Within HISS, NaYTl₂Cl₆(112̄0) surface in R3̄, No. 148 (11.3 Å thick) is found to have a computed band gap of 5.14 eV.
Within r2SCAN+D3(BJ)+SOC, Zr4PtIn3 in P4/mmm is found to have a density of states within about 0.4 eV of the Fermi level of 0.692 states/eV per atom.
A neutral V_Al center (site 1 of 2) in In₃GaAl₂As₆ in Cm, No. 8 (36 atoms per supercell, pure elements as reference) was studied in PBEsol (remark: doubtful), where its formation energy equals 3.80 eV.
Within PBEsol, La₂PdPtGe₂N₂ in P4̄m2, No. 115 is found to have a volume of 17.2 Å³ per atom.